With r2SCAN meta-GGA, we obtain for the La-Ni-In compound LaNi3In6 [Pmmn] a net spin moment of 0.00 μ_B/atom.
With r2SCAN meta-GGA, we obtain for Ra3Cr2Se6 (radium chromium selenide) [R-3c] a net spin moment of 0.00 μ_B/atom.
Calculations on TaMoSe4 (tantalum molybdenum selenide) [P-6m2] with rev-vdW-DF2 yield a net spin moment of 0.00 μ_B/atom.
With r2SCAN meta-GGA, we obtain for MnFe3Si4 (manganese iron silicide) [R3] a net spin moment of 0.65 μ_B/atom.